triclinic AgAl7 (P-1); TM; density of states within about 0.2 eV of the Fermi energy: 0.351 states/eV per atom
tetragonal CaSiAs2 (I-42d); DFT (PBEsol) (remark: doubtful); average high-frequency dielectric constant: 11.84; directionally averaged long-wavelength refractive index: 3.441